{"formula": "Nd2Tb4O8(O2)", "sg": "C2/m", "xc": "r2SCAN meta-GGA", "density ρ [g cm⁻³]": 7.98, "energy relative to the most stable decomposition products [meV/atom]": 44}
{"formula": "Sr2VO4F", "sg": "C2/c", "xc": "r2SCAN meta-GGA", "mean atomic volume [A^3/atom]": 15.9}
{"formula": "gallium boride (Ga6B)", "sg": "Pm-3m", "xc": "r2SCAN meta-GGA", "mean atomic volume [A^3/atom]": 17.8}
{"formula": "Mn4O5(OH)3", "sg": "P1", "xc": "r2SCAN+U", "density ρ [g cm⁻³]": 4.56, "energy relative to the most stable decomposition products [meV/atom]": 26}